Simulation summary

Crystal, Space group, Case, Theory, Remark, Result
BaSrZrNbO6, P4mm, "+2.4% biaxial strain in the (100) plane, other dimensions held", PET-OMAD-S (machine-learned potential), -, "strain energy Es 19.02 meV atom⁻¹; average in-plane normal stress (+ tensile, − compressive) 8.612 GPa"
ordered Na₀.₅Li₀.₅FeF₃, Amm2, -2% uniaxial strain along [001], PET-OMat-S (machine-learned potential), doubtful: it relaxed to a cell whose proportions differ from the given one's by over 8%, strain energy Es 0.924 meV atom⁻¹; stress along the uniaxial loading direction (positive for tension) -1.240 GPa
ordered Mg₀.₇₅Zn₀.₂₅O, Pm3̄m, "+2.4% uniaxial strain along [111], other dimensions held", RPBE, -, strain energy Es 5.251 meV atom⁻¹; stress along the uniaxial loading direction (positive for tension) 7.120 GPa
Ge2 Ni1 Ru1, Pmc2₁, -1.2% biaxial strain in the (001) plane, PET-OMat-S (machine-learned potential), -, "strain energy Es 2.677 meV atom⁻¹; average in-plane normal stress (+ tensile, − compressive) -2.509 GPa"
CoAgCu2Al6, P3m1, +0.8% uniaxial strain along [0001], SevenNet-l3i5 (machine-learned potential), -, strain energy Es 0.292 meV atom⁻¹; stress along the uniaxial loading direction (positive for tension) 0.762 GPa
Ca1 S2 Se2 Sn3, P4/mmm, -2% biaxial strain in the (001) plane, DFT-r2SCAN, -, "strain energy Es 9.993 meV atom⁻¹; average in-plane normal stress (+ tensile, − compressive) -3.294 GPa"
ordered In₀.₅Ga₀.₅N, Cm, -1.5% uniaxial strain along [001], GFN1-xTB (tight binding), -, strain energy Es 1.438 meV atom⁻¹; stress along the uniaxial loading direction (positive for tension) -2.068 GPa
Ga5PAs4, R3m, +1.5% biaxial strain in the (0001) plane, PET-OMat-S (machine-learned potential), -, "strain energy Es 4.614 meV atom⁻¹; average in-plane normal stress (+ tensile, − compressive) 2.059 GPa"
Cl6 Cs2 Pb1 Sn1, P4/mmm, +0.75% shear strain between [110] and [001], PET-OMat-S (machine-learned potential), -, strain energy Es 0.034 meV atom⁻¹; shear stress 0.040 GPa
C5 Ge1 Si6, Cm, -4.5% biaxial strain in the (010) plane, PET-OMAD-S (machine-learned potential), -, "strain energy Es 68.28 meV atom⁻¹; average in-plane normal stress (+ tensile, − compressive) -21.11 GPa"
VTa2NbS8, Pmmm, -3% biaxial strain in the (001) plane, DFT-PBEsol, doubtful, strain energy Es 34.13 meV atom⁻¹
Ba1 Mn1 Sb2, I4/mmm, +0.5% biaxial strain in the (001) plane, PET-OMat-S (machine-learned potential), -, "strain energy Es 0.209 meV atom⁻¹; average in-plane normal stress (+ tensile, − compressive) 0.220 GPa"
FeIr2Ni4Ge, P4/mmm, -1.5% biaxial strain in the (100) plane, MACE-MPA-0 (machine-learned potential), -, "strain energy Es 6.665 meV atom⁻¹; average in-plane normal stress (+ tensile, − compressive) -5.824 GPa"
ordered Mg₀.₃₇₅Zn₀.₆₂₅O, P3m1, +1% uniaxial strain along [1-100], rigid-ion Morse (force field), -, strain energy Es 0.347 meV atom⁻¹; stress along the uniaxial loading direction (positive for tension) 0.952 GPa
Sr2ZrRuO6, P4/mmm, "-1.5% uniaxial strain along [001], other dimensions held", SevenNet-l3i5 (machine-learned potential), -, strain energy Es 2.904 meV atom⁻¹; stress along the uniaxial loading direction (positive for tension) -4.618 GPa
rhombohedral double perovskite Ba₂BiTaO₆, -, -2% biaxial strain in the (0001) plane, DFT-PBEsol, -, "strain energy Es 9.039 meV atom⁻¹; average in-plane normal stress (+ tensile, − compressive) -4.567 GPa"